DFT results

r2SCAN meta-GGA gives ScMgPdAl [#216] a Fermi-level DOS projected onto Sc 3d orbitals (per eV per Sc atom) of 0.53, a Fermi-level DOS projected onto Pd 4d orbitals (per eV per Pd atom) of 0.089 and a Fermi-level DOS projected onto Al 3p orbitals (per eV per Al atom) of 0.13.
r2SCAN meta-GGA gives Ta3Nb2Mo2 [R-3m] a N(EF) of 0.97 per eV per atom.
r2SCAN meta-GGA gives Na4CdTl3 [P-4m2] a NN Cd–Tl separation of 3.18 Å, a NN Na–Tl separation of 3.18 Å and a closest Na–Na contact distance of 3.21 Å.
HSE06 hybrid DFT predicts that Ba₄As₂S [#122] has a computed band gap of 1.78 eV.